We ran DFT-HSE06 on ordered GeS0.5Te0.5 [P21/m, monoclinic] and found that its lattice constant a is 5.980 Å, its lattice constant b is 4.018 Å, its lattice constant c is 8.352 Å, its density is 5.101 g/cm³, its mean distance to the nearest neighbour is 2.579 Å and its β of the conventional cell is 98.46 °.
When an Au substitutional on Co in AlCoMn2 [F-43m, cubic] (12.5% Au) is calculated with DFT-r2SCAN, the lattice constant a is 5.971 Å, the mean distance from the doped site to its 8 nearest neighbours is 2.677 Å and the change in volume per atom is 3.293 %.
We ran DFT-r2SCAN on a Sb substitutional on Ti in FeB-type titanium monosilicide (1 in 16) and found that its lattice constant a is 6.572 Å, its lattice constant b is 3.661 Å, its lattice constant c is 5.039 Å, its mean distance from the doped site to its 7 nearest neighbours is 2.778 Å and its change in volume per atom is 2.813 %.
We ran DFT-r2SCAN on a S substitutional on Se in HgK2GeSe4 [I-42m, tetragonal] (1 in 16) and found that its lattice constant a is 8.030 Å, its lattice constant c is 6.911 Å, its mean distance from the doped site to its 2 nearest neighbours is 2.450 Å and its change in volume per atom is -0.628 %.